DFT results

Calculations on the balanced reaction Mo(CH2CHCHCH2)3(g) + 6 N2H4(g) ⟶ Mo(s) + 15 H2(g) + 12 HCN(g) with ωB97M-V with measured sublimation enthalpies (remark: this method missed its lab check) yield a heat of reaction at 298 K (ΔH) of 7.92 eV.
Calculations on the reaction Ni(PF3)4(g) + 3/2 AlH(CH3)2(g) → NiAl(s) + 1/2 Al(CH3)3(g) + 4 PF3(g) + 3/2 CH4(g) with ωB97M-V with measured sublimation enthalpies and rev-vdW-DF2's formation energy of the solid (remark: this method missed its lab check) yield a heat of reaction at 298 K (ΔH) of -1.74 eV.
With ωB97M(2) with measured sublimation enthalpies and rev-vdW-DF2's formation energy of the solid, we obtain for the reaction 2 Ni(PF3)4(g) + SiH3N(CH3)2(g) → Ni2Si(s) + 8 PF3(g) + CH3NCH2(g) + 2 H2(g) (remark: the same calculation in ωB97M-V missed its lab check) a heat of reaction at 298 K (ΔH) of 7.08 eV.
Calculations on the reaction Al(CH3CH(CH2)CH3)3(g) + Rh(CH2CHCH2)3(g) → RhAl(s) + 3 CH3C(CH2)CH3(g) + 3 CH2CCH2(g) + 3 H2(g) with ωB97M(2) with measured sublimation enthalpies and rev-vdW-DF2's formation energy of the solid (remark: the same calculation in ωB97M-V missed its lab check) yield a heat of reaction at 298 K (ΔH) of 3.63 eV.
Calculations on the reaction 2 Ru(CO)5(g) + 3/2 Si2H6(g) → Ru2Si3(s) + 10 CO(g) + 9/2 H2(g) with CCSD(T) with measured sublimation enthalpies and rev-vdW-DF2's formation energy of the solid yield a heat of reaction at 298 K (ΔH) of -0.44 eV.
Calculations on the reaction CoCp(CO)2(g) + 2 AlH(CH3)2(g) → CoAl(s) + AlCp(g) + 1/2 C2H4(g) + 2 CO(g) + 3 CH4(g) with ωB97M(2) with measured sublimation enthalpies and rev-vdW-DF2's formation energy of the solid (remark: the same calculation in ωB97M-V missed its lab check) yield a heat of reaction at 298 K (ΔH) of 0.30 eV.
With ωB97M(2) with measured sublimation enthalpies, we obtain for the reaction Rh(acac)(CO)2(g) + 3 NH3(g) → Rh(s) + 3 HCN(g) + 4 CO(g) + 13/2 H2(g) (acac: acetylacetonate) (remark: the same calculation in ωB97M-V missed its lab check) a heat of reaction at 298 K (ΔH) of 8.03 eV.
Calculations on the reaction TaI5(g) + 13/8 Si2Cl6(g) + 39/8 H2(g) → TaSi2(s) + 5/4 SiI4(g) + 39/4 HCl(g) with CCSD(T) with measured sublimation enthalpies and rev-vdW-DF2's formation energy of the solid yield a heat of reaction at 298 K (ΔH) of 5.35 eV.